We ran r2SCAN+rVV10 shifted to the HSE06 gap on monoclinic C₁₆H₂₁NO₂ (P2₁) and found that its index of refraction at 589 nm for light polarized perpendicular to the ab-plane is 1.62, its real part of the refractive index for E ∥ b at 589 nm is 1.69 and its refractive index n_a at 589 nm is 1.77. When orthorhombic Sr₂Si₂O₅(OH)₂·H₂O (Fdd2) is calculated with r2SCAN shifted to the HSE06 gap, the refractive index n_a at 589 nm is 1.60, the real part of the refractive index for E ∥ b at 589 nm is 1.61 and the refractive index n_c at 589 nm is 1.61.